Computed values

crystal, method, shear modulus G [GPa], Young's modulus of elasticity [GPa]
half-Heusler ZrPdSn, r2SCAN+rVV10, 63, 164